DFT results

mercury silicide (HgSi4) in Ccce, on the lattice of CuSi4
functional: PBEsol
density of states within about 0.4 eV of the Fermi level: 0.394 states/eV per atom
highest zone-centre vibration of the computed cell: 497.2 cm⁻¹

vanadium oxide (VO2) in Fm-3m
functional: AM05
density of states within about 0.4 eV of the Fermi level: 0.637 states/eV per atom
spin polarisation near the Fermi level: 99.75 %
largest spin moment on one atom: 0.934 μB